Computed values

| crystal | symmetry | method | states at the Fermi level [per eV per atom] |
|---|---|---|---|
| VFe₂Pt₈ | C2/m | r²SCAN | 0.76 |
| Ag₆RhF₁₂ | R-3 | r²SCAN | 0.30 |
| BaMg₂AuGa | I4mm | r²SCAN | 0.73 |
| Au4Zn3 | R-3m | r²SCAN | 0.27 |
| Ba5As9 | Fdd2 | r²SCAN+rVV10 | 0.22 |
| LaAuAl₄Si₂ | R-3m | r²SCAN | 0.22 |
| Mn2FeSnN | P4/mmm | r²SCAN | 0.35 |
| TaCo₉Al₂ | P4/mmm | r²SCAN | 0.59 |
| CaZnSb2 | I4/mmm | r²SCAN+rVV10 | 0.13 |
| Nb2MoMn | Pmma | r²SCAN | 0.58 |
| Lu₂Mo₂C₃ | C2/m | r²SCAN | 0.29 |
| Y₅NS₅ | C2/m | r²SCAN | 0.27 |
| La₈Pd₄O₂₁ | P6₃cm | r²SCAN | 0.58 |
| Pd₅InBi | P4/mmm | r²SCAN | 0.20 |
| Sc₆NiAg₂ | Amm2 | r²SCAN | 1.02 |
| Sc₂MgAu₄Al | R-3m | r²SCAN | 0.43 |
| YSc₃Ir₄ | P4/mmm | r²SCAN | 0.29 |
| Sc₆Ru₂Bi | Immm | r²SCAN | 0.90 |
| Co2Pt3Zn | P4/mmm | r²SCAN | 0.55 |
| CrCo₂Zn | P4/mmm | r²SCAN | 0.57 |
| YMg5Rh2 | Immm | r²SCAN | 0.44 |
| La₂Nb₂O₅Se₂ | I4/mmm | r²SCAN | 0.19 |
| Sc₆PTe₃S₂ | C2/m | r²SCAN | 0.41 |
| Ti2NbAl | Cmcm | r²SCAN | 0.70 |
| GdOsB2 | Pnma | r²SCAN | 0.40 |
| YRhZn | Cmcm | r²SCAN | 0.51 |
| Ca₂Ag₂Zn₁₅ | R-3m | r²SCAN | 0.30 |
| Ti₈RhPd₃ | P4/mmm | r²SCAN | 0.61 |
| ScAlB₄ | Cmmm | r²SCAN | 0.14 |
| Hf4AuAl3 | Pmm2 | r²SCAN | 0.67 |
| BaPt₂Ge₂ | I4/mmm | r²SCAN | 0.44 |
| C20H20F6O4PS8 | P-1 | r²SCAN+rVV10 | 0.060 |